First-principles data

At the DFT (LDA) level, monoclinic Ba2CaCdSe8Ti2 [Pm, No. 6] (remark: doubtful: it includes the strain energy of another functional's geometry) shows a ΔE_mix vs. P21/m BaCdTiSe4 and P21/m BaCaTiSe4 of 18.22 meV atom⁻¹.